formula	system	method	remark	adsorption energy relative to that on the clean surface (positive = destabilized) [eV]
CH3 adsorbed on Al/Sc-terminated Al3Sc(111) precovered with 2.5 (MeCp) per nm²	2.03 nm² cell	optB88-vdW//rev-vdW-DF2	the same calculation in rev-vdW-DF2 missed its lab check on clean surfaces; the surface itself rearranges; may include a further rebuilding of the surface; the clean surface's cell may differ in width	0.23
CHOH/Ru(0001) precovered with p-cymene at a density of 0.6 nm⁻²	1.59 nm² cell, cymene: p-cymene	rev-vdW-DF2	this method missed its lab check on clean surfaces; an adsorbed state may be short-lived; the clean surface's cell may differ in width	0.14
CoCl(ads) on (Al,Co)-terminated CoAl(110) with CH3CH(CH2)CH3(ads) already present at 3.3 nm⁻²	simulation cell of 0.91 nm² in the surface plane	rev-vdW-DF2	this method missed its lab check on clean surfaces; the program warned about an electronic state	-0.34
Al(CH3)2Cl adsorbate on Al-terminated Al3Ti(110) bearing 10.0 Cl atoms nm⁻²	simulation cell of 1.4 nm² in the surface plane	r2SCAN+rVV10//rev-vdW-DF2	the same calculation in rev-vdW-DF2 missed its lab check on clean surfaces; the surface itself rearranges; the layer rearranges into a lower form than its reference; an adsorbed state may be short-lived; an adsorbate has partly split; may include a further rebuilding of the surface	3.63
atomic O adsorbed on Ir(211) precovered with 1.6 hfac per nm²	1.82 nm² cell, hfac: hexafluoroacetylacetonate	r2SCAN+rVV10//rev-vdW-DF2	the same calculation in rev-vdW-DF2 missed its lab check on clean surfaces; the clean surface's cell may differ in width	0.27
SiH2 adsorbed on Si-terminated IrSi(011) (b < a < c) precovered with 15.3 Si nm⁻²	simulation cell of 1.57 nm² in the surface plane	r2SCAN+rVV10//rev-vdW-DF2	the same calculation in rev-vdW-DF2 missed its lab check on clean surfaces; the surface itself rearranges; an adsorbed state may be short-lived; the layer is metastable	0.69
atomic I adsorbed on Ni/Si-terminated NiSi(111) precovered with 1.9 Me-amd per nm²	1.54 nm² cell, Me-amd: N,N'-dimethylacetamidinate	RPBE//rev-vdW-DF2	the same calculation in rev-vdW-DF2 missed its lab check on clean surfaces; the layer rearranges into a higher form than its reference, and a lower one may exist; the search may have missed a lower arrangement of the layer; the clean surface's cell may differ in width	0.17
CoH(PF3)4 on Co/Si-terminated CoSi(100) at an initial Co adatom coverage of 20.5 × 10¹⁴ cm⁻²	simulation cell of 1.56 nm² in the surface plane	optB88-vdW//rev-vdW-DF2	the same calculation in rev-vdW-DF2 missed its lab check on clean surfaces; it may split as it lands; it binds differently on the clean surface	-0.09
Mo(PhEt)2 adsorbed on Mo(321) precovered with 9.0 NH per nm²	1.67 nm² cell, PhEt: ethylbenzene	RPBE//rev-vdW-DF2	the same calculation in rev-vdW-DF2 missed its lab check on clean surfaces; an adsorbate's ring lies on the surface, and has nearly left its metal; the search may have missed a lower arrangement of the layer; it binds differently on the clean surface	3.27
N* on Rh(111) at an acac* precoverage of 1.9 nm⁻²	1.57 nm² cell, acac: acetylacetonate	RPBE//rev-vdW-DF2	the same calculation in rev-vdW-DF2 missed its lab check on clean surfaces; the clean surface's cell may differ in width	0.05
SiHI2 adsorbed on the N(CH3)2-precovered Si-terminated TaSi2(10-12) surface (3.9 N(CH3)2/nm²)	simulation cell of 1.53 nm² in the surface plane	optB88-vdW//rev-vdW-DF2	the same calculation in rev-vdW-DF2 missed its lab check on clean surfaces; the layer rearranges into a higher form than its reference, and a lower one may exist; an adsorbed state may be short-lived	1.06
SiH3CH3 adsorbed on the O-precovered (12.1 nm⁻²), Si-terminated (112) surface of tetragonal MoSi2	simulation cell of 1.24 nm² in the surface plane	RPBE//rev-vdW-DF2	the same calculation in rev-vdW-DF2 missed its lab check on clean surfaces; the surface itself rearranges; the layer has a lower arrangement that the search missed; may include a further rebuilding of the surface; it binds differently on the clean surface	-0.20
SiH3CH3* on Si-terminated C54-TiSi2(111) precovered by Cl* at 10.3 nm⁻²	simulation cell of 1.36 nm² in the surface plane	r2SCAN+rVV10//rev-vdW-DF2	the same calculation in rev-vdW-DF2 missed its lab check on clean surfaces; the surface itself rearranges; the layer rearranges into a lower form than its reference; may include a further rebuilding of the surface; it binds differently on the clean surface	0.20
SiH3SiH2 adsorbed on Si-terminated CoSi2(111) precovered with 5.4 Co per nm²	1.12 nm² cell	optB88-vdW//rev-vdW-DF2	the same calculation in rev-vdW-DF2 missed its lab check on clean surfaces; a bond is so stretched that an adsorbate may be little more than its pieces	-1.60
Ni(CH2CHCH2)Cp adsorbed on Ni-terminated δ-Ni2Si(100) (axes b < a < c) precovered with 2.9 N(CH3)2 per nm²	simulation cell of 1.05 nm² in the surface plane	rev-vdW-DF2	this method missed its lab check on clean surfaces; it binds differently on the clean surface	1.92
Ni(CH2CHCH2)2 adsorbed on Si-terminated NiSi2(111) precovered with 7.8 Cl per nm²	1.15 nm² cell	RPBE//rev-vdW-DF2	the same calculation in rev-vdW-DF2 missed its lab check on clean surfaces; it may split as it lands; it binds differently on the clean surface	1.60